| crystal | system | method | remark | closest Re-Ta separation at the solute atom [angstrom] | closest Re-Mo separation at the solute atom [angstrom] | Bader charge of the rhenium solute [e] | Voronoi volume of the Re solute [Å^3] |
|---|---|---|---|---|---|---|---|
| Mo(110)/BCC Ta(110) coincidence interface doped with Re | most stable site, one solute atom per 0.63 nm², matched at 9:8 surface cells, rotated by 19.5°, Ta strained by 1.1% and 1.1% | r2SCAN meta-GGA | an idealized interface, with no sites tried inside the Ta; an atom of the conductor has entered the other material | 2.65 | 2.66 | -1.34 | 16.4 |